First-principles data

Task: estimate the HSE06 on r2SCAN+rVV10 geometries result for an M-phase (P21/c) HfO2 (-101) film with 8 layers of metal ions and vacuum on both sides (1 × (O → 2 F) per face per cell, cell area 35 Å²) (remark: not checked against measurements; the k-mesh can miss a band edge).
Answer: EA (bulk band edge, mean of both faces) 3.87 eV

Q: What does binary-encounter-Bethe (BEB) theory on Hartree-Fock orbitals with an ωB97M-V threshold give for gaseous BH2(OSiMe3) (name: (trimethylsiloxy)borane) (remark: not checked against measurements)?
A: The maximum total ionisation cross section by electron impact is 15.2 Å² and the electron energy at the ionization cross section maximum is 76 eV.

Q: What does DFT-PBEsol give for Fe randomly substituted for Si in FeSi2 (space group P4/mmm, tetragonal) (defect site fraction 6.2/100 overall, 9% on Si sites, spin-polarized with FM initial guess)?
A: The magnetic moment magnitude averaged over atoms is 0.15 μB and the maximum absolute atomic magnetic moment is 2.20 μB.

Q: What does B3LYP-D4/C-PCM give for the first transition state in the aqueous cleavage of the Si-C bond of SiF3-CH3 (a cluster model of a low-k organosilicate) by HF2⁻ (1 further explicit water, etchant at 1 mol/L, associative path; at this point: Si-F forms and H transfer)?
A: The Si–C_LG distance (LG: leaving group) is 1.828 Å, the imaginary-mode frequency νi (magnitude) is 84 cm^-1, the d(Si–F) of the forming bond is 2.448 Å and the angle between the incoming and leaving groups at the reaction center is 84 °.

Task: estimate the B2GP-PLYP-D3(BJ)//ωB97X-D3(BJ) result for the gas-phase dissociative electron attachment e⁻ + RhCp(CO)(PH3) → RhCp(CO)⁻ + PH3 (remark: not checked against measurements).
Answer: thermochemical onset at 0 K 0.64 eV

Task: estimate the DFT-r2SCAN result for an O atom (neighbours Zn at 2.00 Å (which has 3 O), In at 2.19 Å (6 O), In at 2.30 Å (5 O), In at 2.41 Å (5 O); 2.95 Å from the defect) at an O vacancy (charge +1; the missing O was bonded to 1 In and 2 Zn; nearest metals Zn at 2.1 Å, Zn at 2.2 Å, In at 2.2 Å, Zn at 3.5 Å and In at 5.0 Å) in low-density amorphous InGaZnO4 (5.24 g/cm³) (remark: a learned potential made the glass; this form is never the stable one in HSE06).
Answer: atomic s spin population ρs in the PAW sphere 0.013 electrons and p contribution to the atom's net spin in its projector augmented-wave (PAW) sphere 0.066 electrons

Task: estimate the DLPNO-CCSD(T)/CBS//B3LYP-D4 plus ωB97M-V/SMD solvation with no outer waters and a literature proton hydration energy result for the aqueous equilibrium [VOF3(OH)(H2O)]⁻ ⇌ [VO2F3]²⁻ + H2O + H⁺ (remark: the same calculation in ωB97M-V/SMD missed its lab check; the method's mean absolute error on like measurements is 4.4 log units; a large T1 diagnostic).
Answer: acidity constant pK_a at 25 °C 4.2

Q: What does r2SCAN on r2SCAN+rVV10 geometries give for a surface Si atom (bonded to 3 O and C; 2.7 Å below the adsorbate-free surface's top heavy atom) beside reacted XeF2 (split into Xe (with no bond to the surface), CH3F (with CH3 from the slab, with no bond to the surface) and F (on Si)) on am-SiO2 with a surface concentration of 4.1 Si-CH3 moieties per nm² (coverage = 0.69/nm2) (remark: one small patch, and a learned potential made the glass; other products may be lower)?
A: The Bader atomic charge q(Si) in the electronic ground state is 3.12 e and the QTAIM charge of Si in the presence of the core hole, including the hole's charge is 3.00 e.

Q: What does LC-ωPBE-D3(BJ)/SMD//B3LYP-D4 give for the cleavage of the Ge–H bond in the germanium cluster model GeH(GeH3)2–H by HCl in aqueous solution (3 extra explicit H2O, [preassociated etchant] = 1 M, direct route, no adduct) (remark: this method missed its lab check)?
A: The free energy of the pre-reaction complex with respect to the isolated reactants at 25 °C is 26.2 kJ/mol, the Gibbs energy of the activated complex minus that of the isolated reactants at 25 °C (Ge–Cl formation and Ge–H rupture with 2-fold hydrogen transfer) is 119.8 kJ/mol and the relative Gibbs energy of the post-reaction complex (25 °C, separated reactants as zero) is -2.1 kJ/mol.

Q: What does transition-state theory on optB88-vdW//r2SCAN+rVV10 give for the reaction RuCp2 → C10H9Ru* + H* (by C-H scission, with the H going to the surface's N; RuCp2 = bis(cyclopentadienyl)ruthenium) at a full inhibitor layer of butanal (bound by butanal → C4H7O* + ½ H2; 5.6 per nm²) on bare TiN(100) (1.78 nm² cell, gas at 10 Pa) (remark: not checked against measurements; a spectator ligand has slipped on or left its metal; an unconfirmed saddle; the inhibitors move aside, over an unknown barrier; the product can fall back, so it assumes a further step that takes 1 s; with estimated vibrations)?
A: The log10 of the net rate per site in s⁻¹ at 150 °C, ignoring competing reactions is -43.9, the log10 of the net rate per site in s⁻¹ at 250 °C, ignoring competing reactions is -37.9 and the log10 of the net rate per site in s⁻¹ at 350 °C, ignoring competing reactions is -33.7.

Q: What does ωB97X-D3(BJ) give for the gas-phase ligand-exchange reaction IrF6 + SiH2Cl2 → IrClF5 + SiH2ClF?
A: The Ir–Cl internuclear separation for the new bond in the first-listed product is 2.19 Å, the Mayer bond order of the first product's new iridium–chlorine bond is 1.17, the Ir Hirshfeld charge (first product) is 0.78 e, the newly formed Si–F bond distance in product 2 is 1.59 Å, the MBO(Si–F) for the new bond in the second product is 1.11 and the q(Si) (Hirshfeld, second product) is 0.44 e.

Q: What does DFT-PBEsol give for a rutile cell of 8 TiO2 formula units with 2 Ti replaced with Al and 1 O atom removed (stress-free monoclinic Cm structure, one SQS configuration) (remark: not checked against measurements)?
A: The lowest non-acoustic phonon frequency at the gamma point (23-atom cell, LO-TO splitting omitted) is 83 cm^-1 and the maximum optical phonon frequency at Γ (23-atom cell, LO–TO splitting neglected) is 851 cm^-1.

Q: What does DFT-HSE06 give for N in an interstitial position in 2H-MoSe2 (space group P6_3/mmc, hexagonal) (remark: not converged with the cell's size; a lower state may be missing; this method missed its lab check)?
A: The (1+/0) level relative to the valence band maximum is 0.20 eV and the (1+/0) level's depth below the conduction band minimum is 1.21 eV.

Task: estimate the r2SCAN+rVV10 result for an inhibitor layer of 1-octanethiol (bound by OctSH + OH* → C8H17S* + H2O) on amorphous Al2O3 surface with an OH density of 7.2 nm⁻² (1.11 nm² surface unit cell, packing density 0.9 molecules/nm²) (remark: one patch of a glass that a learned potential made; the slab has a lower form).
Answer: vdW surface coverage fraction 0.50, maximum pinhole diameter 5.4 Å and mean top-atom height of the adsorbed molecules above the surface 3.3 Å

Q: What does DFT-HSE06 give for an oxygen divacancy (Vac_O–Vac_O) in Si2N2O (space group Cmc2_1, orthorhombic) (charge +1, spin 1/2, about Cs symmetry, nucleus: N with 3 Si at 1.70 to 1.75 Å, 1.7 Å from the atom with the most spin, mean of 2 alike) (remark: this charge is never the stable one)?
A: The l = 1 component of the spin population in the atom's PAW sphere is 0.035 electrons.

Task: estimate the ωB97M-V//ωB97X-D3(BJ) result for the gas-phase dissociative electron attachment e⁻ + AlMe3(SMe2) → AlMe2(SMe2)⁻ + CH3 (remark: not checked against measurements; a ground state's spin is unsure).
Answer: thermochemical onset at 0 K 3.24 eV

Task: estimate the ωB97M-V//r2SCAN+rVV10 result for the reaction O-H* + MoF6 → O-MoF5* + HF on amorphous Ta2O5 surface with an OH density of 4.7 nm⁻² (simulation cell cross-section 1.27 nm²) (remark: not checked against measurements; one patch of a glass that a learned potential made; other bonds change too; the slab has a lower form).
Answer: reaction energy from the separated reactants to the adsorbed products -1.85 eV, reaction energy from the separated reactants to the separated products -1.39 eV and desorption energy E_des of the gas-phase product 0.47 eV

Q: What does RPBE//r2SCAN+rVV10 give for the reaction F(g) → F(surface) on O-precovered Ru(0001) (θ_O = 0.25 ML, hcp hollows, 2×2) with F adsorbed at 11.9 atoms/nm² (1.01 nm^2 surface supercell) (remark: r2SCAN+rVV10 missed its lab check; a rebuilt layer, which a real surface needn't reach)?
A: The mean energy of reaction for building up this coverage from zero is -3.26 eV.

Task: estimate the PBEsol with spin–orbit coupling + Boltzmann transport result for fcc Ir(100) under a thin melt-quenched TiN layer (layer of 44 atoms per nm², mean of 2 samples, 118 Å² surface cell) (remark: the same calculation in r2SCAN missed its lab check; a learned potential made the layer; so thin a layer can crystallize, which makes the result depend on the cell).
Answer: 1 - p (0 for a specular surface) 0.711 and one surface's contribution to (ρ − ρ0)d in a thick film 5.47 μΩ cm nm

Q: What does HSE06-D3(BJ)//r2SCAN+rVV10 give for the reaction Ru(EtCp)2 → C14H17Ru* + H* (by C-H scission; Ru(EtCp)2 = bis(ethylcyclopentadienyl)ruthenium) on a-MoO3 surface (4.1 OH nm⁻²) representing the native oxide of molybdenum (simulation cell cross-section 1.46 nm²) (remark: r2SCAN+rVV10 missed its lab check on barriers; a lower path may exist; its electronic state is in doubt; one patch of a glass that a learned potential made)?
A: The transition-state level, with the zero of energy at the separated reactants is -0.01 eV.

Task: estimate the DFT (LDA) result for zinc blende ZnO with uncompensated vacancies on 2.08% of the O sites (stress-free, Zn48O47 cell) (remark: not checked against measurements).
Answer: a lattice parameter 4.475 Å

Task: estimate the PBEsol ΔSCF on r2SCAN+rVV10 geometries result for a C atom (in CO; bonded to O, and to 3 Cu of the surface) of the adsorbed product of the step Mo(CO)6 → Mo(CO)5* + CO* on pristine Cu(111) (coverage = 1.14/nm2) (remark: its lab check passed, but had no case like this; the product may have lower forms).
Answer: C 1s XPS peak position on a Fermi-referenced binding-energy scale calibrated with one measured line 285.75 eV

Task: estimate the r2SCAN+rVV10 result for vacancy-compensated Y-doped Pca2₁ Hf0.5Zr0.5O2, Y on 6.25% of cation sites and vacancies on 1.56% of O sites ((001) film, in-plane biaxial strain +1%, a single quasi-random Hf15Zr15Y2O63 configuration).
Answer: CN_eff(O) 3.4 and average bond distance of O to its bonded neighbors 2.147 Å

Q: What does harmonic transition-state theory on rev-vdW-DF2 give for the elementary step CH2CHCH2* + * → CH2CHCH* + H* on Mo(110) (remark: this method missed its lab check on barriers)?
A: The decadic logarithm of the forward rate coefficient in s⁻¹ at 200 °C is 9.2, the decadic logarithm of the forward rate coefficient in s⁻¹ at 300 °C is 10.0, the decadic logarithm of the forward rate coefficient in s⁻¹ at 400 °C is 10.6 and the log10 of the reverse rate constant in s⁻¹ at 300 °C, per site at unit coverages is 6.0.